Computed values

According to DFT-PBEsol, HfO6Sr2Zr [P4/mmm, tetragonal] has a volume of 14 Å³/atom. At the PBEsol+D3(BJ) level, MgHg3Ge2Se8 [C2] (-0.8% biaxial strain in the (001) plane) shows a hole mass (harmonic mean over directions) of 0.125 m_e, an energy relative to the unstrained cell of 0.979 meV/atom and a mean in-plane stress, positive in tension of -0.694 GPa. According to rev-vdW-DF2, WSTe [Pm] has a volume of 22 Å³/atom. According to DFT (LDA), CoMnNi3Pt3 [P-4m2, tetragonal] (under biaxial strain of -1.5% in the (001) plane) has a lattice constant a of 3.566 Å, a lattice constant c of 7.487 Å, a density of 15.26 g/cm³, a mean distance to the nearest neighbour of 2.522 Å, a shortest distance from Co to its first shell of neighbours of 2.522 Å and a longest distance from Co to its first shell of neighbours of 2.643 Å.